Pd₂Al (100) (Pnma, #62), 5.4 Å film by r²SCAN → DOS within ~0.2 eV of E_F 0.466 states/eV per atom
AuNi3Sn3 (Cm), (010) surface, 4.0 Å film by r2SCAN+rVV10 → DOS within ~0.2 eV of E_F 0.917 states/eV per atom
L21 YAg₂In by GGA-PBEsol → DOS within ~0.2 eV of E_F 0.344 states/eV per atom, average Fermi velocity 7.281 10⁵ m/s
CrCo₃, (0001)-oriented film, about 8 Å thick by mBEEF (remark: doubtful) → DOS within ~0.2 eV of E_F 0.832 states/eV per atom, spin polarization near the Fermi level -51.55 %, maximum site-projected spin moment 2.737 Bohr magnetons
BaSrCuGe, (11-20)-oriented film, about 9 Å thick (on the ordered crystal's own axes) by r²SCAN → DOS within ~0.2 eV of E_F 0.594 states/eV per atom
VGe2 (P6222), (11-20) surface, 6.3 Å film by LDA → DOS within ~0.2 eV of E_F 0.656 states/eV per atom
WMoCr (11-20) (P3m1, #156), 4.3 Å film by HSEsol+SOC (remark: doubtful) → DOS within ~0.2 eV of E_F 0.761 states/eV per atom
Ta₃Pd (100) (Cmmm, #65), 5.2 Å film by r²SCAN → DOS within ~0.2 eV of E_F 1.016 states/eV per atom
ZrPdIn₂ (Cmcm, #63) by WC → DOS within ~0.2 eV of E_F 0.599 states/eV per atom
ordered TaW₄.₅Mo₀.₅ (10-10) (P-3m1, #164), 3.9 Å film by r2SCAN+D3(BJ)-ATM → DOS within ~0.2 eV of E_F 0.756 states/eV per atom
LaFeIrSi₂ (I-4m2, #119) by BLYP → DOS within ~0.2 eV of E_F 0.540 states/eV per atom
Co₄Pt₅Ni (110) (P4/mmm, #123), 5.7 Å film by HSE (remark: doubtful: the cells may be in different spin or electronic states, so their differences needn't come from the stated change) → DOS within ~0.2 eV of E_F 0.385 states/eV per atom, spin polarization near the Fermi level -37.46 %, maximum site-projected spin moment 2.574 Bohr magnetons